Computed values

According to DFT-r2SCAN, Ti₄SnSb in No. 107 has a mean Bader charge (Ti) of 0.90 e, a mean Bader charge (Sn) of -1.77 e and a mean Bader charge (Sb) of -1.83 e.
According to DFT-HSE06, MgRh3O6 in P2/m has a computed band gap of 0.00 eV.
According to r²SCAN+rVV10, Na₂Al₂Te₃S in No. 5 has a nearest neighbours (Al–S) of 2.26 Å, a nearest neighbours (Al–Te) of 2.61 Å and a nearest neighbours (Na–S) of 2.79 Å.
According to DFT-r2SCAN, Ba3MgNb2O9 in P-3m1 has an electron mass (in the ab plane) of 0.94 m_e and an electron mass (along c) of 1.4 m_e.